the aqueous cleavage of the Si-B bond of SiH2(OH)-BH3⁻ (a cluster model of boron-doped silicon) by OH⁻, 3 further explicit waters, etchant at 1 mol/L, direct path with no adduct by r2SCAN-D4/SMD//B3LYP-D4 (remark: this method missed its lab check; continuum solvation is poor at so high a charge) -> ΔGRC relative to isolated reactants (T = 25 °C) 16.8 kJ/mol, free energy ΔG at 25 °C of the first activated complex, for transfer of H, taking the separated reactants as zero 135.9 kJ/mol, ΔG of the pre-cleavage intermediate measured from the separated reactants at 25 °C 63.9 kJ/mol, Gibbs energy of the second transition state relative to the separated reactants (Si-O forms, Si-B breaks and H transfer, 25 °C) 78.4 kJ/mol, G_rel of the product complex (25 °C, reference: infinitely separated reactants) -100.7 kJ/mol
F⁻ attack on SiF3-H in water with cleavage of the Si–H bond, associative pathway, 3 additional explicit waters, etchant concentration 1 mol/L by ωB97M-V/C-PCM//B3LYP-D4 (remark: this method missed its lab check) -> ΔGRC relative to isolated reactants (T = 25 °C) 35.3 kJ/mol, G(first intermediate, adduct) − G(separated reactants) at 25 °C -37.8 kJ/mol, ΔG of TS2 vs. separated reactants (Si–O formation, 25 °C) -22.3 kJ/mol, G(INT2, adduct) − G(separated reactants) at 25 °C -26.4 kJ/mol, Gibbs energy of the third transition state relative to the separated reactants (Si-H breaks and 3 H transfers, 25 °C) 39.1 kJ/mol, G_rel of the product complex (25 °C, reference: infinitely separated reactants) -129.7 kJ/mol
aqueous Si(OH)F2-OSiH3 + HF2⁻ reaction (Si–O cleavage, SiO2 cluster model), associative pathway, 2 additional explicit waters, etchant concentration 1 mol/L by ωB97M-V/SMD//B3LYP-D4 (remark: this method missed its lab check) -> ΔGRC relative to isolated reactants (T = 25 °C) 10.7 kJ/mol, Gibbs energy of activation Δ‡G for TS1 measured from the isolated reactants (formation of the Si-F bond, 25 °C) 15.9 kJ/mol, G(first intermediate, adduct) − G(separated reactants) at 25 °C -7.5 kJ/mol, free energy of the second transition state (Si-F bond formation with 3 hydrogen transfers) with respect to the isolated reactants at 25 °C 27.0 kJ/mol, G(INT2, adduct) − G(separated reactants) at 25 °C -26.6 kJ/mol, Gibbs free energy of TS3 (3 H transfers) relative to the separated reactants at 25 °C 12.8 kJ/mol
aqueous cleavage of the Si-O bond of Si(OH)2-O in the ring Si(OH)2O(Si(OH)2O)3 (a cluster model of SiO2) by water, associative pathway in pure water, 3 extra explicit H2O by PBE0-D3(BJ)/SMD//B3LYP-D4 (remark: this method missed its lab check) -> ΔGRC relative to isolated reactants (T = 25 °C) -16.6 kJ/mol, Gibbs energy of activation Δ‡G for TS1 measured from the isolated reactants (formation of the Si-O bond, 25 °C) 42.4 kJ/mol, G(first intermediate, adduct) − G(separated reactants) at 25 °C 36.3 kJ/mol, G(INT2, adduct) − G(separated reactants) at 25 °C 63.8 kJ/mol, ΔG‡ for H transfer via TS3 measured from the separated reactants at 25 °C 70.3 kJ/mol, ΔG(separated reactants → adduct IM3) at 25 °C 64.5 kJ/mol